Calculated properties

r²SCAN+rVV10 shifted to the HSE06 gap gives tetragonal InTl2NaCl6 (I4/m) a refractive index at 589 nm (across c) of 1.92 and a refractive index at 589 nm (along c) of 1.95.
r²SCAN shifted to the HSE06 gap predicts that tetragonal LiP7 (I41/acd) has a refractive index at 589 nm (across c) of 3.08 and a refractive index at 589 nm (along c) of 3.54.
r²SCAN+U shifted to the HSE06 gap predicts that mullite-type Mn2NdO5 has a refractive index at 589 nm (along a) of 2.24, a refractive index at 589 nm (along b) of 2.40 and a refractive index at 589 nm (along c) of 2.42.
r²SCAN+rVV10 shifted to the HSE06 gap gives monoclinic C11H20N2O (P21) a refractive index at 589 nm (at 44° from a) of 1.60, a refractive index at 589 nm (along b) of 1.66 and a refractive index at 589 nm (at 42° from c) of 1.66.
r²SCAN shifted to the HSE06 gap predicts that orthorhombic Zr2EuPbO6 (Imm2) has a refractive index at 589 nm (along a) of 2.54, a refractive index at 589 nm (along b) of 2.53 and a refractive index at 589 nm (along c) of 2.52.
r²SCAN+U shifted to the HSE06 gap predicts that FeV6Sb3O24 (R3) has a refractive index at 589 nm (across c) of 2.01 and a refractive index at 589 nm (along c) of 2.00.
r²SCAN shifted to the HSE06 gap predicts that orthorhombic CsCF5 (Amm2) has a refractive index at 589 nm (along a) of 1.39, a refractive index at 589 nm (along b) of 1.40 and a refractive index at 589 nm (along c) of 1.40.
r²SCAN shifted to the HSE06 gap predicts that triclinic Sr2P2TeO9 (P-1) has a refractive index at 589 nm (at 22° from a) of 1.73, a refractive index at 589 nm (at 53° from b) of 1.80 and a refractive index at 589 nm (at 36° from c) of 1.82.
r²SCAN shifted to the HSE06 gap predicts that α-YSF (P4/nmm) has a refractive index at 589 nm (across c) of 2.49 and a refractive index at 589 nm (along c) of 2.25.
r²SCAN+rVV10 shifted to the HSE06 gap predicts that tetragonal K2CaZr(C2O4)4·8H2O (I-4) has a refractive index at 589 nm (across c) of 1.59 and a refractive index at 589 nm (along c) of 1.58.
r²SCAN+rVV10 shifted to the HSE06 gap gives triclinic Ag2SeBr8 (P-1) a refractive index at 589 nm (at 45° from c) of 2.74, a refractive index at 589 nm (at 41° from b) of 3.03 and a refractive index at 589 nm (at 49° from b) of 4.96.
r²SCAN shifted to the HSE06 gap predicts that orthorhombic ordered LiGa0.5Al0.5O2 (Pmn21) has a refractive index at 589 nm (along a) of 1.68, a refractive index at 589 nm (along b) of 1.67 and a refractive index at 589 nm (along c) of 1.68.
r²SCAN shifted to the HSE06 gap predicts that monoclinic HgBiOS (C2) has a refractive index at 589 nm (at 44° from a) of 2.95, a refractive index at 589 nm (along b) of 3.11 and a refractive index at 589 nm (at 34° from c) of 3.59.
r²SCAN shifted to the HSE06 gap gives LiLaPaN3 (Cmcm) a refractive index at 589 nm (along a) of 3.06, a refractive index at 589 nm (along b) of 2.84 and a refractive index at 589 nm (along c) of 2.72.
r²SCAN+rVV10 shifted to the HSE06 gap gives triclinic C8H8N2OS (P-1) a refractive index at 589 nm (at 32° from a) of 1.60, a refractive index at 589 nm (at 44° from b) of 1.96 and a refractive index at 589 nm (at 46° from b) of 2.37.
r²SCAN+U shifted to the HSE06 gap gives monoclinic VSF3 (P21/c) a refractive index at 589 nm (at 7° from c) of 2.18, a refractive index at 589 nm (along b) of 3.20 and a refractive index at 589 nm (nearly perpendicular to the bc plane) of 3.26.
r²SCAN+U shifted to the HSE06 gap predicts that triclinic Co2Li6OF11 (P1) has a refractive index at 589 nm (at 17° from a) of 1.58, a refractive index at 589 nm (at 30° from b) of 1.59 and a refractive index at 589 nm (at 44° from c) of 1.90.
r²SCAN+rVV10 shifted to the HSE06 gap gives LuAgTe2 (P-3m1) a refractive index at 589 nm (across c) of 4.29 and a refractive index at 589 nm (along c) of 4.21.
r²SCAN shifted to the HSE06 gap predicts that LiScNpS4 (Imma) has a refractive index at 589 nm (along a) of 2.40, a refractive index at 589 nm (along b) of 2.51 and a refractive index at 589 nm (along c) of 2.47.
r²SCAN+rVV10 shifted to the HSE06 gap gives HfSnTe4 (Cmc21) a refractive index at 589 nm (along a) of 4.11, a refractive index at 589 nm (along b) of 3.92 and a refractive index at 589 nm (along c) of 4.73.
r²SCAN+rVV10 shifted to the HSE06 gap gives FrNdCdSe3 (Cmcm) a refractive index at 589 nm (along a) of 2.53, a refractive index at 589 nm (along b) of 2.39 and a refractive index at 589 nm (along c) of 2.54.
r²SCAN shifted to the HSE06 gap gives C-type InP3O9 a refractive index at 589 nm (along b) of 1.59, a refractive index at 589 nm (at 53° from c) of 1.59 and a refractive index at 589 nm (at 16° from a) of 1.60.
r²SCAN+rVV10 shifted to the HSE06 gap gives wurtz-stannite SnCdAg2S4 a refractive index at 589 nm (along a) of 2.53, a refractive index at 589 nm (along b) of 2.74 and a refractive index at 589 nm (along c) of 2.73.
r²SCAN+rVV10 shifted to the HSE06 gap gives orthorhombic RbH3Se (Pmc21) a refractive index at 589 nm (along a) of 1.68, a refractive index at 589 nm (along b) of 1.79 and a refractive index at 589 nm (along c) of 1.78.